DFT results

According to DFT-HSE06, the tetragonal CuH2Ti2(100) surface (I4/mmm, tetragonal) (4.7 Å film) (remark: doubtful: it includes the strain energy of another functional's geometry) has a surface formation energy of 1.93 J m-2.

According to DFT-PBEsol, the tetragonal Co5Fe4(100) surface (I4/mmm, tetragonal) (8.4 Å film) has a surface formation energy of 2.89 J m-2.

At the DFT-PBEsol level, the (110) surface of TiRu3RhAl3 (P4mm) (4.2 Å film) shows a surface formation energy of 2.56 J m-2.

At the DFT-PBEsol level, the tetragonal InSc2Zr(100) surface (I4/mmm, tetragonal) (8.8 Å film) shows a surface formation energy of 1.52 J m-2.

At the GAM level, the tetragonal BaIn2Y(110) surface (P4/mmm, tetragonal) (8.3 Å film) (remark: doubtful: it includes the strain energy of another functional's geometry) shows a surface formation energy of 0.65 J m-2.

At the PET-OMat-S (machine-learned potential) level, the (010) surface of Sn2BiSbTe5 (Cm) (9.3 Å film) shows a surface formation energy of 0.15 J m-2.

At the DFT-HSE06 level, the tetragonal As2Ga2InSb(100) surface (I-4m2, tetragonal) (4.2 Å film) (remark: doubtful: it includes the strain energy of another functional's geometry) shows a surface formation energy of 0.44 J m-2.

At the r2SCAN+rVV10 level, the (101) surface of Hf4CoBi2 (I4/mcm) (11.5 Å film) shows a surface formation energy of 1.81 J m-2.